| formula | case | functional | remark | result |
|---|---|---|---|---|
| a-Ga-Zn-O (cation ratio Ga:Zn = 1:2) | hydroxyl's O at interstitial H (charge +1) | LAK with a full core hole on r2SCAN geometries | such values missed their lab check; a learned potential made the glass; most sites include a lasting rearrangement of the glass | site-matched ΔEc of the O K edge relative to the pristine host, averaged over 3 sites bonded to 2 Zn 0.93 eV; site-matched ΔEc of the O K edge relative to the pristine host, averaged over 9 sites bonded to 3 Zn 0.81 eV |
| a-In-Ga-O (cation ratio In:Ga = 1:1) | hydroxyl's O at interstitial H (charge +1) | r2SCAN with a full core hole | such values missed their lab check; a learned potential made the glass; some sites include a lasting rearrangement of the glass | 32-site average of the O K-edge NEXAFS centroid shift with respect to the same atom in the defect-free cell 1.02 eV; shift in the centre of gravity of the O K-edge absorption with respect to the same atom in the absence of the defect, minimum across 32 sites 0.61 eV; shift in the center of gravity of the O K-edge absorption spectrum relative to the same atom in the defect-free structure, highest value among 32 sites 1.36 eV; O K-edge XAS centroid shift std. dev. (1σ, 32 sites) 0.20 eV; site-matched ΔEc of the O K edge relative to the pristine host, averaged over 5 sites bonded to 2 In 0.91 eV; site-averaged oxygen K-edge X-ray absorption centroid shift (9 sites bonded to 2 indium and 1 gallium atoms, each referenced to the same atom without the defect) 1.00 eV |
| amorphous phase of In-Ga-Zn-O with 3:1:2 cation stoichiometry | O atom (of those within 4 Å) whose 1s level changes most at an O vacancy (charge +2) | r2SCAN with a full core hole | such values missed their lab check; a learned potential made the glass; some sites aren't minima in HSE06; some sites include a lasting rearrangement of the glass | 29-site average of the O K-edge NEXAFS centroid shift with respect to the same atom in the defect-free cell -0.07 eV; shift in the centre of gravity of the O K-edge absorption with respect to the same atom in the absence of the defect, minimum across 29 sites -0.90 eV; shift in the center of gravity of the O K-edge absorption spectrum relative to the same atom in the defect-free structure, highest value among 29 sites 0.61 eV; O K-edge XAS centroid shift std. dev. (1σ, 29 sites) 0.28 eV; mean O K-edge center-of-mass shift with respect to the defect-free structure at the same site, 6 sites bonded to 2 In, 1 Ga and 1 Zn -0.15 eV; site-averaged oxygen K-edge X-ray absorption centroid shift (5 sites bonded to 2 indium and 2 zinc atoms, each referenced to the same atom without the defect) -0.03 eV |